Computed values

When SrCdBiF (P4/nmm) is calculated with PBEsol, the density is 7.455 g/cm^3, the mean distance to the closest neighbouring atom is 2.754 angstrom, the a-axis length is 4.484 angstrom, the unit-cell edge length c is 9.485 angstrom and the average distance from the Bi site to its 4 nearest neighbors is 2.964 angstrom.
When wurtzite LiF (P63mc) is calculated with PBEsol, the density is 2.158 g/cm^3, the mean distance to the closest neighbouring atom is 1.864 angstrom, the a-axis length is 3.095 angstrom, the unit-cell edge length c is 4.810 angstrom and the average distance from the F site to its 4 nearest neighbors is 1.867 angstrom. As measured, LiF (NaCl type, Fm-3m) has a density of 2.64 g/cm³.
When LiCl (P6₃/mmc) is calculated with PBE, the density is 2.067 g/cm^3, the mean distance to the closest neighbouring atom is 2.573 angstrom, the a-axis length is 3.599 angstrom, the unit-cell edge length c is 6.070 angstrom and the average distance from the Cl site to its 6 nearest neighbors is 2.573 angstrom. When LiCl (Fm-3m) is measured, the density is 2.068 g/cm³ (single crystal, 295 K).
When CuZn₂O₃ (C2) is calculated with PBEsol, the density is 5.763 g/cm^3, the mean distance to the closest neighbouring atom is 1.955 angstrom, the a-axis length is 10.16 angstrom, the b-axis lattice constant is 4.441 angstrom, the unit-cell edge length c is 6.471 angstrom and the conventional unit-cell parameter β is 107.0 deg.
When Sc₂SiO₅ (Cmc2₁) is calculated with PBEsol, the density is 3.628 g/cm^3, the mean distance to the closest neighbouring atom is 1.847 angstrom, the a-axis length is 3.724 angstrom, the b-axis lattice constant is 9.884 angstrom, the unit-cell edge length c is 9.847 angstrom and the average distance from the Si site to its 6 nearest neighbors is 1.835 angstrom. As measured, Sc2SiO5 (C2/c) has a density of 3.49 g/cm³.
When beta′-AgZn (Pm-3m) is calculated with LDA, the density is 9.844 g/cm^3, the mean distance to the closest neighbouring atom is 2.668 angstrom, the a-axis length is 3.080 angstrom and the average distance from the Zn site to its 8 nearest neighbors is 2.668 angstrom. In the lab, it shows a = 3.162 Å (CsCl type (B2)).
When Ga₂AlBAs₄ (R3m) is calculated with PBEsol, the density is 4.838 g/cm^3, the mean distance to the closest neighbouring atom is 2.307 angstrom, the a-axis length is 3.856 angstrom, the unit-cell edge length c is 38.13 angstrom and the mean distance between the As site and its first-shell neighbors is 2.365 angstrom.
We ran LDA on SiGa (Fm-3m) and found that its density is 4.850 g/cm^3, its mean distance to the closest neighbouring atom is 2.558 angstrom, its a-axis length is 5.117 angstrom and its shortest Ga nearest-neighbor distance is 2.558 angstrom.